[PET-OMat-S (machine-learned potential)] Ir2Cu in I4/mcm: cell volume per atom = 13.9 Å³/atom
[PBE] FeNi3B2 in Fmm2, +0.75% biaxial strain in the (100) plane: electronic DOS in a window of about ±0.2 eV centered on the Fermi energy = 0.808 states/eV per atom, spin polarisation in the vicinity of the Fermi level = -28.82 %, maximum spin magnetic moment on a single atom = 1.943 μB, strain energy per atom = 1.222 meV atom⁻¹, half-trace of the in-plane stress tensor (compression negative) = 2.884 GPa
[PBE+D3(BJ)] NbSbBr in P3m1: volumetric mass density = 7.080 g/cc, mean distance to the closest neighbouring atom = 2.742 Å, unit cell dimension a = 3.243 Å, lattice constant c = 7.584 Å, ⟨d⟩ from the Sb site to its 3 NNs = 2.966 Å
[PBE] Li6PBi in P-6m2, +1.5% biaxial strain in the (0001) plane, other dimensions held: calculated bandgap energy = 0.32 eV